* bare W(110), reaction C5H15N2Si* → CH3* + C4H12N2Si* at a full inhibitor layer of tris(dimethylamino)(methyl)silane (bound by SiMe(NMe2)3 → SiC5H15N2* + C2H6N*; 1.3 per nm²), 1.48 nm² cell: optB88-vdW//r2SCAN+rVV10 (remark: r2SCAN+rVV10 missed its lab check on layers' densities and losses; the products may lie far above their lowest places) reaction energy (to the adsorbed products) 1.06 eV